Calculated properties

Within finite-field PBEsol, those unreacted O-H bonds that were held in place (2 per cell) around the step O-H* + MoO2Cl2 → O-MoO2Cl* + HCl on hydroxylated m-ZrO2(001) surface at a bridging OH coverage of 7.5 nm⁻² (1.1 nm² cell) (remark: not checked against measurements; the product may have lower forms; each bond is taken as a local mode) is found to have a post-reaction IR intensity summed over their stretching modes, with the field perpendicular to the surface of 17 km/mol.

Those unreacted Si-H bonds that were held in place (3 per cell) around the step O-H* + O-HfCl3* → (O)2HfCl2* + HCl (earlier: HfCl4 binds at O-H and loses Cl as HCl) on (2×1)-reconstructed Si(100) surface with each dimer capped by one OH and one H and all OH on the same side of the row (1.2 nm² cell) was studied in finite-field PBEsol (remark: not checked against measurements; the product may have lower forms; each bond is taken as a local mode), where its post-reaction IR intensity summed over their stretching modes, with the field perpendicular to the surface equals 21 km/mol.